Calculated properties

ωB97M-V//ωB97X-D3(BJ) run on gaseous GeFCl3, name: trichlorofluorogermane (remark: not checked against measurements) finished: adiabatic IP = 11.67 eV, vertical electron affinity EA_v = 0.44 eV, adiabatic electron affinity = 1.91 eV, vertical photodetachment energy of the anion = 3.62 eV
PBE0-D3(BJ)/SMD//B3LYP-D4 run on Ge–Sn bond cleavage in GeH3-SnH3 (a cluster model of GeSn) by HF in aqueous solution, 3 extra explicit H2O, [etchant] = 1 M, direct, adduct-free alternative to the lowest pathway found (remark: this method missed its lab check; rough, as a constrained structure stands in for a saddle) finished: largest free energy barrier at 25 °C measured from the reactants or any preceding minimum = 148.0 kJ/mol
r2SCAN on HSE06 geometries run on β-trisilicon tetranitride in #176, v_Si, charge -1, spin 1/2, about C1 symmetry, nucleus: N with 1 N at 1.50 Å and 2 Si at 1.73 to 1.77 Å, part of the defect, 4.01 Å from the atom with the most spin (remark: in a test radical the isotropic part was over 25% off the all-electron value) finished: ¹⁴N isotropic hyperfine coupling constant = -0.22 MHz, ¹⁴N anisotropic hyperfine constant b (A∥ = a + 2b) = 0.09 MHz
ωB97X-D3(BJ) run on transition state for the gas-phase silylation reaction MoO2Cl2 + SiH2Cl2 → MoO2(SiHCl2)Cl + HCl, S = 0 pathway finished: length of the breaking Mo–Cl bond = 2.57 angstrom, Mayer bond index of the breaking Mo···Cl bond = 0.53, length of the breaking H–Si bond = 1.97 angstrom, Mayer bond index of the breaking H···Si bond = 0.17, distance between the Mo and Si atoms of the bond being made = 2.67 angstrom, Mayer bond order of the forming Mo-Si bond = 0.67
RPBE//r2SCAN+rVV10 run on adatom on Ir(111), reaction Ir* + 3 Hacac(g) → Ir(acac)3(g) + 1.5 H2(g) at the added Ir atom (originally bonded to 3 Ir), cell area 1.59 nm² (remark: not checked against measurements; its electronic state is in doubt) finished: ΔE_rxn per atom removed (overall reaction) = 0.08 eV
rev-vdW-DF2 run on SiH3SiH2SiH2* dissociation into SiH2SiH2* and SiH3* on the Ni/Si-terminated NiSi(111) surface (remark: this method missed its lab check) finished: reaction barrier measured from the adsorbed reactant = 0.53 eV
ωB97M-V//ωB97X-D3(BJ) run on the gas-phase ion-pair formation e⁻ + C2F3 → C2F2⁺ + F⁻ + e⁻, parent molecule: trifluorovinyl radical (remark: not checked against measurements) finished: thermodynamic energy threshold E_thr at 0 K = 10.71 eV
B2GP-PLYP-D3(BJ)//ωB97X-D3(BJ) run on gas-phase dissociation AlH3(NEtMe2) → AlH3 + NEtMe2 (remark: not checked against measurements) finished: D_0 = 1.35 eV
HSE06 on r2SCAN geometries run on In-Ga-Zn oxide (amorphous, 2:1:1 metal atomic ratio), O atom (bonded to 3 Ga; 3.43 Å from the defect) at an O vacancy holding one H (charge +1; as H on metal; the missing O was bonded to 2 In, 1 Ga and 1 Zn; nearest metals In at 2.1 Å, Zn at 2.2 Å, In at 2.2 Å, Ga at 2.5 Å and Zn at 3.0 Å) (remark: such values missed their lab check; a learned potential made the glass) finished: oxygen-17 quadrupolar coupling C_Q = 5.25 MHz
LAK ΔSCF on r2SCAN geometries run on In-Ga-Zn oxide (amorphous, 1:1:2 metal atomic ratio), O atom (neighbours Ga at 1.81 Å (which has 4 O), Zn at 2.04 Å (4 O), In at 2.13 Å (5 O)), defect-free quenched configuration #2 (remark: not checked against measurements; a learned potential made the glass) finished: O 1s chemical shift in binding energy, referenced to the average of all O sites in the defect-free film = -0.42 eV
r2SCAN run on In-Ga-Zn oxide (amorphous, 4:1:1 metal atomic ratio), In atom (bonded to 5 O; 2.81 Å from the defect) at an O vacancy holding one H (charge +1; as H on metal; the missing O was bonded to 2 In, 1 Ga and 1 Zn; nearest metals Ga at 2.0 Å, Zn at 2.2 Å, In at 2.4 Å, In at 2.6 Å and In at 2.8 Å) (remark: such values missed their lab check, which had only other elements; a learned potential made the glass) finished: C_Q (e²qQ/h) of ¹¹⁵In = 331 MHz, electric field gradient asymmetry parameter = 0.46
HISS run on a Ge dangling bond (backed by two Ge and one O) near the interface of Al2O3 on Ge(001), 0.3 Å into the Ge from interface 2, the lower (001) face of Ge against Al2O3, total charge 0, reaction: Ge• + HF → Ge-F + H (remark: one path at one site in one model; the released atom ends up bonded, not free; the start is hardly a minimum; not checked against measurements) finished: ΔEIS vs. DB⁰ + HF(g) = 0.13 eV
optB88-vdW//rev-vdW-DF2 run on an adlayer of NH on Ru/Si-terminated CsCl-type RuSi(110), 0.97 nm² cell (remark: not checked against measurements; the surface itself rearranges; lies above a mixture of thinner and denser layers in rev-vdW-DF2) finished: adlayer formation energy per adsorbate at 9.3/nm², with gaseous NH3 and H2 as reference states = -0.09 eV, adlayer formation energy per adsorbate at 13.4/nm², with gaseous NH3 and H2 as reference states = 0.05 eV
ωB97M-V/SMD//B3LYP-D4 run on the aqueous cleavage of the Si-Ge bond of SiH2(OH)-GeH3 (a cluster model of SiGe) by HF2⁻, 3 further explicit waters, etchant at 1 mol/L, associative path (remark: this method missed its lab check; ωB97M-V's barriers for Ge and SiGe are far above those from measured etch rates) finished: gas-phase electronic component of the free-energy barrier at 25 °C = -29.3 kJ/mol, continuum solvation term of the activation Gibbs energy ΔG‡ at 25 °C = 30.0 kJ/mol, ZPE correction to the activation free energy at 25 °C = -0.3 kJ/mol, ΔH‡_thermal (25 °C, excl. ZPE) = 0.3 kJ/mol, −TΔS contribution to ΔG‡ at 25 °C = 49.6 kJ/mol
r2SCAN run on CaNi2Si in #194 (remark: not checked against measurements) finished: specific Sharvin conductance, (0001) plane = 0.328 ×10¹⁵ S/m², specific Sharvin conductance, (10-10) plane = 0.914 ×10¹⁵ S/m², specific Sharvin conductance, (11-20) plane = 0.901 ×10¹⁵ S/m², specific Sharvin conductance, (10-11) plane = 0.870 ×10¹⁵ S/m², orientation-averaged ballistic conductance per unit area = 0.751 ×10¹⁵ S/m²
r2SCAN run on Mn substituting for Rh at the Σ3 (111)[1-10] symmetric tilt grain boundary in CsCl-type RhAl, substituting on the most compressed Rh site, one solute atom per 0.61 nm² (remark: not checked against measurements; the solute relaxes over 1 Å off that site) finished: E_seg vs. substitutional solute in bulk RhAl (E_seg < 0: segregation favored) = -0.36 eV
rev-vdW-DF2//r2SCAN+rVV10 run on monolayer MoS2 with 2.9 S per nm² replaced by F, reaction S(surface) + HF(g) + 1/2 H2(g) → F(surface) + H2S(g), cell area 1.40 nm² (remark: not checked against measurements) finished: average reaction energy from zero to this coverage = 2.13 eV, mean differential reaction energy over the coverage step from 1.4 per nm² to this coverage = 2.04 eV
HSE06 run on Be-doped wurtzite AlN with 18.8% cation substitution and compensating N vacancies on 6.25% of N sites, stress-free, Al39Be9N45 SQS supercell, one configuration finished: c-axis longitudinal speed of sound under open-circuit conditions = 10.73 km s⁻¹
HSE06-D3//r2SCAN+rVV10 run on CF2 on the bare MgO(100) surface, molecularly adsorbed at 0.71 per nm² (remark: not checked against measurements; at best metastable, as a reacted form is lower in r2SCAN+rVV10) finished: E_slab+ads − E_slab − E_ads,free = -1.72 eV
r2SCAN+rVV10 run on bare Ru(0001), reaction Hf(NMe2)4 → C8H23HfN4* + H* (by C-H scission; Hf(NMe2)4 = tetrakis(dimethylamido)hafnium) at a full inhibitor layer of methoxytrimethylsilane (bound by SiMe3(OMe) → SiC4H11O* + ½ H2; 2.5 per nm²), 1.57 nm² cell (remark: not checked against measurements) finished: transition-state energy relative to the separated reactants = 0.18 eV, activation barrier relative to the adsorbed state = 0.91 eV, ΔE‡ shift of the TS level by the inhibitor (inhibited − uninhibited, best site on each) = 3.75 eV, E(adsorbed products) − E(separated reactants) = -0.44 eV
ωB97M-V//ωB97X-D3(BJ) run on gaseous WH2Cl2⁻, quartet, anion of: dichlorodihydridotungsten (remark: the doublet is spin-contaminated, so the true gap may differ much) finished: E_elec(S = 1/2) − E_elec(S = 3/2) = 0.41 eV
r2SCAN+rVV10 run on amorphous SiO2, one triplet O2 molecule, at one cell's bottleneck, in a ring of 7 Si and 7 O atoms, centred 2.25 Å from the nearest atom of the undisturbed glass, closest contact O to O 2.52 Å, at the transition state (remark: a learned potential made the glass; the search can miss sites where the gas takes an electron or reacts) finished: q_Bader(molecule) = -0.03 e, molecular spin population as a fraction of that of the isolated molecule = 0.98, bond length of the molecule = 1.223 angstrom, maximum atomic displacement of the glass = 0.26 angstrom, glass deformation energy E_def = 0.21 eV
LAK on r2SCAN geometries run on InGaZnO4 in the amorphous phase, Zn atom (bonded to 4 O; 2.95 Å from the defect) at interstitial H (charge -1; as a hydroxyl; nearest metals Ga at 2.5 Å, In at 2.7 Å, In at 2.9 Å, In at 2.9 Å and Zn at 3.0 Å) (remark: such values missed their lab check; a learned potential made the glass; it may ionize in a larger cell; metals trap two of the electrons, and in HSE06 such forms are almost never as stable as charge +1; includes a lasting rearrangement of the glass; the sign means little, as η is near 1) finished: ⁶⁷Zn quadrupolar coupling constant C_Q = -22.9 MHz
r2SCAN+rVV10//rev-vdW-DF2 run on Mo(N(CH3)2)2 adsorbed on Mo/N-terminated β-Mo2N(001) (remark: the same calculation in rev-vdW-DF2 missed its lab check) finished: ΔEf [Mo(s), CH4(g), NH3(g), H2(g) reference] = 2.45 eV